- α-Al2O3, C_Al–Cl_O pair, charge +1, spin 1/2, about C1 symmetry, nucleus: C with 3 O at 1.35 to 1.41 Å, part of the defect and with the most spin: PBEsol on HSE06 geometries isotropic ¹³C hyperfine coupling a 544 MHz, axial ¹³C hyperfine coupling b (A∥ = a + 2b) 72.1 MHz, net spin on the atom (in its Voronoi cell) 0.643 electrons
- α-cristobalite SiO2(101) with 4.9 single silanols per nm², reaction O-V(NMe2)3* → O-VH(NMe2)2* + MeN=CH2 (β-hydride elimination; following O-H* + V(NMe2)4 → O-V(NMe2)3* + HNMe2; the grafted V is bonded to one O of the surface), 1.63 nm² cell: rev-vdW-DF2//r2SCAN+rVV10 (remark: not checked against measurements; the reference surface isn't in its lowest form) desorption energy of the gaseous product 0.81 eV
- the gas-phase protolysis BH2CH3 + H2 → BH3 + CH4: ωB97X-D3(BJ) activation entropy at 298 K and 1 bar (from separated reactants, singlet path) -126.8 J/(mol K), zero-point contribution to the activation enthalpy (from separated reactants, singlet path) 23.9 kJ/mol
- monoclinic ZrO2, Mo_Zr, lowest formation energy configuration for each q: r2SCAN (remark: the supercell may bias an open shell's anisotropy; not checked against measurements) slope of the formation energy with tensile biaxial strain in the (001) plane (charge 0) 47 meV/%, slope of the formation energy with tensile strain under uniaxial stress along [100] (charge 0) 9 meV/%
- cubic Al8SbAs7 (space group F-43m, No. 216), Cr_Al, ordered-alloy host, Wyckoff position 16e, coordinated by 3 As and 1 Sb (mean bond length 2.49 Å), growth limit most favourable to the defect, Δμ(Cr) = -0.11 eV, Δμ(Al) = -0.35 eV vs. the elemental phases: r2SCAN with HSE06 band edges (remark: not checked against measurements) formation energy with Fermi level at valence band top (charge +1) 1.04 eV, formation energy with Fermi level at valence band top (charge 0) 1.48 eV, formation energy with Fermi level at valence band top (charge -1) 2.65 eV, formation energy with Fermi level at valence band top (charge -2) 4.62 eV, formation energy with Fermi level in mid gap 1.48 eV
- reaction MoCp2* + O* → Mo(cyclo[CCHCHCHCH])(Cp)* + OH* on Mo(111): harmonic transition-state theory on RPBE//rev-vdW-DF2 (remark: an adsorbate's ring lies on the surface, and has nearly left its metal) log10 of the backward rate constant in s⁻¹ (300 °C, per site at unit coverages) 5.3
- non-crystalline In-Ga oxide of metal composition In:Ga = 1:1, In atom (bonded to 6 O at 2.07 to 2.38 Å), quenched sample no. 7, free of defects: HSE06 on r2SCAN geometries (remark: such values missed their lab check, which had only other elements; a learned potential made the glass) quadrupole coupling C_Q of ¹¹⁵In -166 MHz
- substitutionally Al-doped MgZnO2 (Pmc21), Al_Zn on 3.12% of the Zn sites, 6.6×10²⁰ cm⁻³, ordered alloy phase, periodic dopants in the neutral charge state, lattice vectors of the r2SCAN-relaxed undoped host: r2SCAN (remark: the same calculation in HSE06 missed its lab check) change from spin-orbit coupling in the optical effective mass (undoped host with as many electrons in rigid bands) 0.0 %
- O_i in the interface region of Al2O3 on As-terminated In0.5Ga0.5As(001), 0.0 Å into the amorphous Al2O3 from interface 1, the upper As-terminated (001) face of In0.5Ga0.5As against Al2O3, bonded to 2 Al + 1 Ga at charge 0, bonded to 2 Al at charge -2: TASK (remark: one site in one model; shallow levels aren't counted; the defect moves or rebonds away from this site) stable charge across the gap of In0.5Ga0.5As 0.00 e
- HCl + ZrF3(NH2) → NH3 + ZrF3Cl (in water), 1 M undissociated species in pure water, implicit solvent only: DLPNO-CCSD(T)/CBS//B3LYP-D4 plus ωB97M-V/SMD solvation (remark: checked against only a few measurements) Gibbs energy of reaction at 25 °C -89.5 kJ/mol
- bare amorphous HfO2 surface, ligand transfer O* + CF4 → O-CF3* + F*, which hands F to a top Hf atom (originally bonded to 5 O), simulation cell with a 1.19 nm² cross-section parallel to the surface: transition-state theory on r2SCAN+rVV10 (remark: not checked against measurements; a lower path may exist; one patch of a glass that a learned potential made) log10 of the rate of crossing the barrier in s⁻¹ (from the gas at 1 Torr, per free site, 150 °C) -12.3, log10 of the rate of crossing the barrier in s⁻¹ (from the gas at 1 Torr, per free site, 250 °C) -9.5, log10 of the rate of crossing the barrier in s⁻¹ (from the gas at 1 Torr, per free site, 350 °C) -7.6, log10 of the rate constant of crossing the barrier in s⁻¹ (from the adsorbed state, 150 °C) -7.3, log10 of the rate constant of crossing the barrier in s⁻¹ (from the adsorbed state, 250 °C) -3.6, log10 of the rate constant of crossing the barrier in s⁻¹ (from the adsorbed state, 350 °C) -1.0
- orthorhombic Si2CN4 (space group Aea2, No. 41), Cr_i, μi = μi(pure element) for every species: rev-vdW-DF2 with HSE06 band edges (remark: a lower state may be missing; not checked against measurements) formation energy with Fermi level in mid gap 2.06 eV, most stable charge with Fermi level in mid gap 0.00 e